{"formula": "TiTa₅Re₁₀N₂₄", "sg": "C2", "xc": "r2SCAN meta-GGA", "remark": "the magnetic order is undecided", "largest local moment [μ_B]": 0.22, "magnetization [T]": 0.04, "magnitude of the spin polarisation P at the Fermi energy [%]": 34}
{"formula": "FeCoB₈", "sg": "P2/m", "xc": "r2SCAN meta-GGA", "largest local moment [μ_B]": 0.79, "magnetization [T]": 0.24, "ferromagnetic stabilization energy relative to the lowest competing magnetic order [meV per magnetic atom]": 48}
{"formula": "Sc₃HfC₂", "sg": "R-3m", "xc": "r2SCAN meta-GGA", "remark": "the magnetic order is undecided", "largest local moment [μ_B]": 0.51, "magnetization [T]": 0.00, "magnitude of the spin polarisation P at the Fermi energy [%]": 0.00, "ferromagnetic stabilization energy relative to the lowest competing magnetic order [meV per magnetic atom]": 0.0}
{"formula": "Cs₃GdLu₂O₆", "sg": "P6₃/mcm", "xc": "r2SCAN meta-GGA", "remark": "the magnetic order is undecided", "largest local moment [μ_B]": 6.87, "magnetization [T]": 0.38, "ferromagnetic stabilization energy relative to the lowest competing magnetic order [meV per magnetic atom]": 0.0}